First-principles data

| Crystal | Symmetry | Case | Method | Remark | Result | experiment |
|---|---|---|---|---|---|---|
| Sc2InAlN4 | R-3m, rhombohedral | (11-20) surface, 7.9 Å film | PBE0 | - | theoretical min. direct gap 2.317 eV | - |
| Si4GeC3 | P3m1, trigonal | - | PET-MAD-S 1.6 (machine-learned potential) | doubtful: the cell and its end members may not have kept one structure | mixing enthalpy with respect to P63mc SiC and P63mc SiGe 291.0 meV/atom | - |
| tetragonal zirconium dioxide | - | (100) surface, 10.8 Å film | PBEsol | - | electron affinity χ 2.36 eV | ZrO2 (phase not stated): electron affinity 2.5 eV |
| Ni2TlS2 | I4/mmm, tetragonal | Fe at the Ni position (FeNi), 1 in 10 | MACE-MPA-0 (machine-learned potential) | - | substitution energy E_sub -0.35 eV | - |